r2SCAN meta-GGA gives Cu at the Σ5 (001) twist grain boundary in fcc Ir (substituting for Ir, 2.71 solute atoms per nm²) a nearest-neighbour Cu–Ir spacing (minimum) of 2.76 Å, a Bader charge of the Cu solute of 0.39 e and a normal expansion relative to the clean grain boundary of -0.02 Å.